DFT results

PBE0-D3(BJ) run on the gas-phase reaction NbO(OEt)3 → NbO(OEt)2 + OEt finished: Nb-O bond length to the leaving ligand in the reactant = 1.891 Å, Σ(Wiberg-Mayer bond orders) to the leaving ligand = 0.92, inverse compliance constant of the breaking bond = 373 N/m, QTAIM charge of the leaving ligand in the reactant = -0.58 e, electronic bond dissociation energy without fragment relaxation = 469 kJ/mol